Calculated properties

* gas-phase reaction MoOF4 + Si(OH)(OSiH3)3 → Mo(OSi(OSiH3)3)(OH)F4, second reactant: a molecular model of a lone silanol; surface modeled: silica: ωB97M-V//ωB97X-D3(BJ) (ωB97X-V for some structures) κ$_{Eckart}$ (highest TS, 100 °C) 3.8, κ$_{Eckart}$ (highest TS, 200 °C) 2.2, κ$_{Eckart}$ (highest TS, 300 °C) 1.7, κ$_{Eckart}$ (highest TS, 400 °C) 1.5
* Si(110) with H termination away from the reaction site, reaction C2H2(g) → C2H2* (addition to dangling bonds; one C atom bonds to each site) at two top atoms that surface each other across a trough (bare Ge and bare Ge), 1.25 nm² cell: RPBE//r2SCAN+rVV10 (remark: r2SCAN+rVV10 missed its lab check on barriers; a lower path may exist) energy barrier measured from the adsorbed state 0.17 eV, transition-state energy relative to the separated reactants 0.27 eV, reverse activation energy 1.73 eV, maximum uphill energy along the reaction pathway, from any state to any later one 0.27 eV
* decomposition of adsorbed CCCCO to adsorbed CCC and adsorbed CO on the Ru(10-11) surface: rev-vdW-DF2 (remark: not checked against measurements) energy of reaction with all species adsorbed separately -0.85 eV
* the gas-phase reaction HfCl4 + cyclo[OSiH2OSiH2OSiH2OSiH2] → Hf(OSiH2OSiH2OSiH2OSiH2Cl)Cl3, second reactant: a molecular model of a siloxane ring of four Si; surface modeled: silica: ωB97M-V//ωB97X-D3(BJ) (remark: another of the model's groups binds in the highest saddle, which may lie too low) κ$_{Eckart}$ (highest TS, 100 °C) 1, κ$_{Eckart}$ (highest TS, 200 °C) 1, κ$_{Eckart}$ (highest TS, 300 °C) 1, κ$_{Eckart}$ (highest TS, 400 °C) 1
* adlayer of Me-amd on Ni-terminated δ-Ni2Si(100) (axes b < a < c), 1.05 nm² cell, Me-amd: N,N'-dimethylacetamidinate: rev-vdW-DF2 Φ at 1.0 adsorbates per nm² 3.75 eV, mean Bader charge per adsorbate at 1.0 per nm² -0.64 e, Φ at 1.9 adsorbates per nm² 3.09 eV, mean Bader charge per adsorbate at 1.9 per nm² -0.68 e, Φ at 2.9 adsorbates per nm² 2.85 eV, mean Bader charge per adsorbate at 2.9 per nm² -0.62 e
* Sn$_{3}$AuNa$_{2}$ (P6$_{3}$/mmc), r2SCAN structure: PBEsol ballistic conductance per unit area across the (0001) plane 0.168 ×10¹⁵ S/m², ballistic conductance per unit area across the (10-10) plane 0.152 ×10¹⁵ S/m², ballistic conductance per unit area across the (11-20) plane 0.158 ×10¹⁵ S/m², ballistic conductance per unit area across the (10-11) plane 0.159 ×10¹⁵ S/m²
* HfO2 (Pca21), Ir on Hf's site: HSE06 shortest Ir–O separation, defect charge +3 1.82 Å, off-center displacement of Ir (charge state +3) 0.09 Å, shortest Ir–O separation, defect charge +2 1.85 Å, off-center displacement of Ir (charge state +2) 0.32 Å, shortest Ir–O separation, defect charge +1 1.85 Å, off-center displacement of Ir (charge state +1) 0.32 Å
* CoSi$_{2}$ (Fm-3m), free-standing (100) slab, 3.1 nm thick,, 23 atomic layers, both faces Si-terminated, 300 K, current along [011], by projection on atomic spheres: r2SCAN fraction of the ballistic conductance carried by surface states (more than 75% of their weight within 5 Å of the surface) 16 %
* gas-phase dissociative electron attachment e⁻ + c-C4H7F → C4H6F⁻ (SMILES F[C]1CCC1) + H, parent molecule: fluorocyclobutane: B2GP-PLYP-D3(BJ)//ωB97X-D3(BJ) (remark: not checked against measurements) thermochemical onset at 0 K 3.86 eV
* Co (P6$_{3}$/mmc), freestanding NW (wire axis ∥ [0001], D = 0.58 nm), 10 atoms per repeat: r2SCAN on rescaled PBEsol geometries (remark: this method missed its lab check on elements' work functions) electron work function 4.48 eV
* Ge (Fd-3m), Sn replacing Ge at the coherent twin interface with (111) twin plane, charge 0: r2SCAN (VASP) relaxation volume far from the fault 10.8 Å3
* non-crystalline InGaZnO$_{4}$, O atom (bonded to 2 Ga and 2 Zn at 1.87 to 2.36 Å), defect-free, quenched sample 5: HSE06 on r2SCAN geometries (remark: such values missed their lab check; a learned potential made the glass) ¹⁷O QCC (C_Q) -3.66 MHz
* pristine TiN (100) facet, C atom (bonded to 2 H, C and Ru; one of 2 alike) of intact adsorbed tricarbonyl(2,3-dimethylbutadiene)ruthenium, coverage 0.86 per nm²: PBEsol ΔSCF on r2SCAN+rVV10 geometries (remark: its lab check passed, but had no case like this; the hole is probably overscreened in this small cell; a charge-transfer final state, so the main line may lie higher) Fermi-referenced C 1s XPS binding energy calibrated to a single measured peak 284.43 eV
* AlN (wurtzite), Zr content 6.25% of cation sites, compensating cation vacancies 2.08% of cation sites, (0001) film at -2% biaxial strain, one quasi-random Al44Zr3N48 cell, single domain: r2SCAN+rVV10 clamped-ion piezoelectric coefficient e33 -0.53 C/m², ion-relaxation contribution to e33 2.55 C/m², C33 (clamped-ion) 483 GPa
* 4H-SiC (P6$_{3}$mc), Zn$_\text{Si}$, 4H polytype, charge 0, spin 1, on the hexagonal site of Si, about Cs symmetry, nucleus: Si with 4 C at 1.87 to 1.90 Å, 3.71 Å from the atom with the most spin, mean of 2 alike: HSE06 (remark: rough, as it's sensitive to the k-mesh; the isotropic part lacks core polarization) ²⁹Si Fermi contact term 12.4 MHz, A$_{dip}$(²⁹Si) (A∥ = A$_{iso}$ + 2A_dip) -1.15 MHz
* RuCp2 adsorbed on bare NiSi(010), in the setting Pnma, whose b is the shortest axis, coverage 0.89 per nm², intact: r2SCAN+rVV10 (remark: not checked against measurements; the thin slab distorts; the surface is metastable, as it has a lower form; at best metastable, as a reacted form is lower in r2SCAN+rVV10) ΔE$_{ads}$ (negative means binding) -0.81 eV
* AlCl adsorbed on RhAl(110) exposing both Al and Rh atoms: rev-vdW-DF2 minimum adsorbate–surface Al–Rh distance 2.43 Å, shortest adsorbate-surface Al-Al bond length 2.89 Å, internal Al-Cl bond length of the adsorbate 2.10 Å
* a-In–Ga–Zn–O with cation ratio In:Ga:Zn = 2:1:1, O atom (bonded to 3 In and 1 Ga; 3.49 Å from the defect) at an O vacancy (charge 0; the missing O was bonded to 2 In and 1 Ga; nearest metals Ga at 1.6 Å, In at 1.7 Å, In at 2.2 Å, Zn at 3.8 Å and In at 3.9 Å): HSE06 on r2SCAN geometries (remark: such values missed their lab check; a learned potential made the glass) ¹⁷O QCC (C_Q) 2.87 MHz
* Al$_{3}$Ni$_{2}$ (P-3m1), C$_\text{Al}$, the 1a Al site: RPBE + defect scattering theory (remark: not checked against measurements) direction-averaged residual resistivity per atomic percent in the dilute limit 10.9 μΩ cm per at.%
* diamond cubic Si, As$_\text{Si}$-Pt$_\text{Si}$ associate, charge -1, spin 1, about C3v symmetry, nucleus: Pt with 3 Si at 2.31 Å and 1 As at 2.42 Å, part of the defect and with the most spin: HSE06 (remark: the ground state is unsure; sensitive to the k-mesh) Voronoi spin population of the atom 0.492 electrons, l = 0 projected spin population in the atom's PAW sphere -0.003 electrons, p contribution to the site's PAW-sphere spin magnetisation 0.053 electrons, N$_{d}$↑ − N$_{d}$↓ in the atom's PAW sphere 0.155 electrons
* gaseous CBr3I, name: tribromoiodomethane: ωB97X-D3(BJ) C(center)–Br(ligand) distance 1.920 Å, R_C–I 2.121 Å, bromine–carbon–bromine angle 109 degrees, Br-C-I bond angle 110 degrees
* gas-phase dissociative ionization e⁻ + WOCl4(NHMe2) → WOCl4 + HNMe2⁺ + 2 e⁻: B2GP-PLYP-D3(BJ)//ωB97X-D3(BJ) (remark: not checked against measurements) thermochemical onset at 0 K 9.35 eV
* decomposition of adsorbed Al(CH$_{3}$)Br to adsorbed AlBr and adsorbed CH$_{3}$ on the Mo(110) surface: harmonic transition-state theory on optB88-vdW//rev-vdW-DF2 (remark: the same calculation in rev-vdW-DF2 missed its lab check on barriers; the barrier may be far too high, as the path may not begin at the reactant's lowest pose; no saddle, as the path falls straight to the products) log10(k$_{rev}$/s⁻¹) at 300 °C, per site at unit coverages 6.9
* HF-induced Si–C bond rupture in Si(CH$_{2}$SiH$_{3}$)$_{2}$F-CH$_{2}$SiH$_{3}$ (a molecular model of SiC or SiCO) in aqueous media, 3 further explicit waters, etchant at 1 mol/L, associative path: LC-ωPBE-D3(BJ)/SMD//B3LYP-D4 (remark: this method missed its lab check; the change with temperature is unreliable) log10 of the pseudo-first-order Eyring rate constant per bond in s⁻¹ at 80 °C and 1 mol/L etchant -14.4
* gas-phase reaction PEt3 + HF → PEt2F + C2H6: transition-state theory on PBE0-D3(BJ) (remark: not checked against measurements; the barrier from the reactants' complex may be much higher) log10 k$_{eff}$ (s⁻¹) per molecule at 100 Pa co-reactant pressure and 200 °C -23.5, log10 k$_{eff}$ (s⁻¹) per molecule at 100 Pa co-reactant pressure and 300 °C -18.8, log10 k$_{eff}$ (s⁻¹) per molecule at 100 Pa co-reactant pressure and 400 °C -15.5
* adsorbed cyclo-CH(CH$_{3}$)CH$_{2}$CH$_{2}$CH$_{2}$CH$_{2}$ on the (211) surface of iridium: RPBE//rev-vdW-DF2 (remark: the same calculation in rev-vdW-DF2 missed its lab check) binding energy to the surface (negative if bound) 0.19 eV, formation energy ΔE$_{f}$ with respect to gaseous CH$_{4}$ and H$_{2}$ 5.04 eV
* V_O in a-In-Ga-Zn-O (In:Ga:Zn = 2:1:3), mean over samples: DD-PBE0 (remark: a learned potential made the glass; not checked against measurements) macroscopic migration barrier, highest saddle on the easiest long-range path minus deepest-site energy, q = +2 1.43 eV
* gas-phase dissociative ionization e⁻ + InMe(OAc) → In(OAc)⁺ + CH3 + 2 e⁻: B2GP-PLYP-D3(BJ)//ωB97X-D3(BJ) (remark: not checked against measurements) thermochemical onset at 0 K 9.47 eV
* hexagonal GeO$_{2}$, B$_\text{Ge}$, charge +1, spin 1, about C1 symmetry, nucleus: Ge with 4 O at 1.72 to 1.83 Å, 4.13 Å from the atom with the most spin: HSE06 (remark: a lower, rearranged state exists; the isotropic part lacks core polarization) isotropic ⁷³Ge hyperfine constant 6.63 MHz, b(⁷³Ge) (hyperfine tensor with A∥ = a + 2b) -0.08 MHz
* hexagonal La2O3 (P-3m1), Y on La's site, in its lowest form at each charge: DD-r2SCAN (remark: not checked against measurements) V$_{rel}$ (q = 0) -7.2 Å3, formation energy sensitivity to equibiaxial tensile strain in the (001) plane for the defect with charge 0, ∂E$_{form}$/∂ε 77 meV/%, slope of defect formation energy vs. axial tensile strain, uniaxial stress in the [100] direction, q = 0 15 meV/%
* initially bare bixbyite In2O3(111), after adsorbing 10.1 HF per nm², 1.78 nm² cell: HSE06//r2SCAN+rVV10 (remark: a rebuilt layer, which a real surface needn't reach) ΔV$_{vac}$ relative to the unmodified surface, referenced to the bulk-like potential in the slab interior 0.63 eV
* crystalline ScF$_{3}$ (Pm-3m), etch reaction ScF3(s) + 2 HCl(g) → ScFCl2(g) + 2 HF(g): RPBE//r2SCAN+rVV10 (remark: only r2SCAN+rVV10 has a lab check's verdict) ΔE$_{rxn}$ per atom removed (overall reaction) 2.79 eV